Relaxed structures from a DFT study of Ti on Ga's site next to Zn on Ga's site in Ga2O3 (C2/m); on the Ga site with 4 O at a mean 1.84 Å and the Ga site with 6 O at a mean 2.00 Å

They can include metastable forms, forms that only their symmetry keeps from distorting, and reference structures, such as a clean host or a free molecule. Many lattices were held, and may come from another functional. Learned potentials proposed many of the starting structures, and made any amorphous part.

A supercell with the defect (66 Ga, 102 O, 1 Ti and 1 Zn atoms, charge +1, net moment 1 μB), relaxed in HSE06:
170
Lattice="-3.3507 -4.5598 -11.2842 -1.3888 -12.1593 5.641 -10.8679 6.0797 -5.6454" pbc="T T T"
Ga -13.514 1.517 -15.265
O -13.076 -4.557 -13.491
O -13.074 -1.513 -13.496
O -13.062 1.522 -13.491
Ga -10.191 -3.026 -12.925
Ga -10.171 0.001 -12.946
O -9.187 -1.521 -12.642
O -9.232 -4.555 -12.442
Ga -13.425 -3.028 -12.351
Ga -13.424 -6.085 -12.349
Ga -13.402 0.006 -12.333
O -5.343 -4.532 -11.658
O -11.547 -3.032 -11.653
O -11.544 -6.062 -11.65
O -11.511 0 -11.649
O -7.348 -6.079 -11.013
O -13.567 -7.593 -10.925
O -13.618 -4.554 -10.929
O -7.411 -3.032 -10.925
O -13.575 -1.517 -10.921
Ga -5.542 -6.083 -10.252
Ga -11.785 -4.556 -10.279
Ga -11.688 -10.648 -10.239
Ga -11.68 -7.611 -10.241
Ga -5.524 -3.046 -10.241
Ga -11.68 -1.514 -10.244
Ga -11.685 1.521 -10.236
O -9.762 -4.492 -10.07
O -9.828 -7.656 -9.914
O -3.639 -6.079 -9.915
O -9.759 -1.505 -9.912
O -9.769 1.532 -9.92
Ga -8.813 -9.126 -9.691
Zn -8.708 -6.138 -9.688
Ga -8.705 -2.969 -9.625
Ga -8.785 0.022 -9.613
O -12.023 -12.167 -9.075
O -12.059 -9.132 -9.077
O -5.905 -7.597 -9.081
O -12.001 -6.058 -9.094
O -5.897 -4.564 -9.083
O -11.987 -3.053 -9.091
O -5.908 -1.531 -9.078
O -12.015 -0.004 -9.081
O -12.019 3.04 -9.083
O -8.36 -9.081 -7.863
O -8.335 -3.055 -7.85
O -8.327 -12.16 -7.846
O -8.352 -6.115 -7.782
O -8.312 -0.001 -7.844
Ga -5.447 -10.639 -7.311
Ga -11.596 -9.135 -7.316
Ga -5.415 -7.592 -7.318
Ga -11.585 -6.067 -7.319
Ga -5.438 -4.556 -7.31
Ga -11.561 -3.038 -7.308
Ga -5.442 -1.521 -7.305
Ga -11.562 -0.002 -7.305
Ga -11.546 3.031 -7.313
O -10.548 -4.565 -7.084
O -4.461 -12.157 -7.019
O -10.57 -10.63 -7.022
O -4.461 -9.12 -7.015
O -10.581 -7.602 -7.017
O -4.449 -6.072 -7.008
O -4.451 -3.038 -7.018
O -10.571 -1.524 -7.018
O -10.561 1.51 -7.024
O -10.561 4.553 -7.027
Ti -8.664 -7.585 -6.772
Ga -8.659 -13.69 -6.698
Ga -8.677 -10.671 -6.662
Ga -2.54 -3.036 -6.696
Ga -8.667 -1.508 -6.681
Ga -8.659 1.522 -6.685
Ga -8.667 -4.531 -6.638
O -6.776 -13.674 -6.012
O -6.796 -10.623 -6.018
O -12.907 -9.116 -6.009
O -6.789 -7.605 -6.034
O -12.9 -6.077 -6.019
O -6.787 -4.57 -6.009
O -6.782 -1.529 -6.001
O -6.775 1.515 -5.995
O -8.834 -12.156 -5.273
O -8.837 -9.104 -5.282
O -8.837 -6.093 -5.264
O -2.7 -4.559 -5.279
O -8.83 -3.037 -5.273
O -2.699 -1.516 -5.291
O -8.828 -0.006 -5.27
O -8.823 3.03 -5.274
Ga -6.949 -12.172 -4.59
Ga -6.949 -9.126 -4.583
Ga -13.074 -7.601 -4.596
Ga -6.939 -6.067 -4.574
Ga -6.934 -3.029 -4.579
Ga -6.944 0.002 -4.592
Ga -6.936 3.036 -4.587
O -5.017 -15.198 -4.268
O -5.044 -12.167 -4.272
O -5.046 -9.111 -4.277
O -11.16 -7.598 -4.286
O -5.035 -6.078 -4.275
O -11.15 -4.559 -4.308
O -5.03 -3.045 -4.285
O -11.164 -1.519 -4.274
O -5.041 -0.003 -4.25
O -11.16 1.52 -4.27
Ga -4.035 -13.677 -3.983
Ga -4.082 -10.638 -3.976
Ga -10.174 -9.111 -3.973
Ga -4.047 -7.597 -3.983
Ga -10.182 -6.08 -3.968
Ga -4.04 -4.561 -3.985
Ga -10.181 -3.037 -3.978
Ga -4.044 -1.524 -4.008
Ga -10.177 0.001 -3.981
Ga -10.171 3.04 -3.988
O -7.286 -10.646 -3.437
O -7.28 -7.596 -3.443
O -7.284 -4.549 -3.433
O -7.259 -1.505 -3.411
O -7.263 1.509 -3.414
O -3.577 -13.672 -2.211
O -3.589 -10.639 -2.213
O -9.7 -9.121 -2.207
O -3.582 -7.602 -2.212
O -9.711 -6.082 -2.207
O -3.584 -4.558 -2.213
O -9.708 -3.038 -2.213
O -3.587 -1.51 -2.245
O -3.617 1.499 -2.203
Ga -6.831 -10.64 -1.659
Ga -6.825 -7.599 -1.662
Ga -6.821 -4.557 -1.657
Ga -6.837 -1.531 -1.632
O -5.845 -12.161 -1.368
O -5.841 -9.122 -1.379
O -5.836 -6.079 -1.373
O -11.949 -4.55 -1.39
O -5.832 -3.036 -1.372
Ga -3.93 -12.158 -1.053
Ga -3.928 -9.119 -1.052
Ga -3.921 -6.078 -1.057
Ga -3.902 -3.026 -1.064
Ga -10.045 -7.603 -1.045
Ga -10.047 -4.561 -1.05
Ga -3.87 -0.024 -1.042
O -2.032 -9.129 -0.373
O -8.162 -7.605 -0.362
O -2.035 -6.088 -0.367
O -8.173 -4.573 -0.373
O -2.008 -3.068 -0.374
O -4.092 -10.645 0.359
O -4.09 -7.607 0.358
O -10.22 -6.088 0.359
O -4.086 -4.565 0.353
Ga -2.203 -10.637 1.041
Ga -2.207 -7.596 1.044
Ga -2.201 -4.557 1.037
O -6.415 -9.127 1.375
O -6.426 -6.102 1.382
Ga -5.43 -10.647 1.655
Ga -5.423 -7.611 1.659
O -2.529 -12.156 2.199
O -2.547 -9.122 2.199
O -2.557 -6.075 2.202
Ga -2.053 -12.158 3.969
Ga -2.088 -9.121 3.974
